Computed values

Task: estimate the LDA result for Mn2Fe5Pt (space group No. 99).
Answer: net moment 1.78 μB/atom

Task: estimate the HSE06 result for La3ZnO (space group Pm-3m).
Answer: theoretical band gap 0.00 eV

Q: What does RPA@PBEsol give for TiMnRh2 (space group No. 123) (remark: not the ground state; doubtful: it includes the strain energy of another functional's geometry)?
A: The energy of formation is -0.62 eV/atom.

Q: What does PET-OMAD-S (machine-learned potential) give for SnGe12Si (space group No. 160) (remark: without LO-TO splitting)?
A: The top optical phonon is 376 cm-1.

Q: What does SG4 give for Pd2AsTe3 (space group No. 164)?
A: The volume is 22.1 Å³/atom.

Q: What does PBEsol give for CsGaSe2 (space group No. 15)?
A: The transverse speed of sound in a polycrystal is 1.246 km/s and the elastic Debye temperature is 128.5 K.

Task: estimate the GW (G₀W₀@r2SCAN) result for Ga5N2P2As (space group No. 44) (+2% [010] uniaxial strain).
Answer: theoretical smallest direct gap 1.437 eV

Q: What does r²SCAN give for Ta3Sb2 (space group No. 166)?
A: The density of states within about 0.2 eV of the Fermi level is 0.549 states/eV per atom.